Computed values

tetragonal Co₄CuFeSc₂C₂ (I4/mmm, tetragonal) by HSE06 hybrid DFT (remark: doubtful: the cell and its end members may not have kept one structure) → mixing energy relative to ScFeCo₂C and ScCuCo₂C in the P4/mmm structure 210.9 meV per atom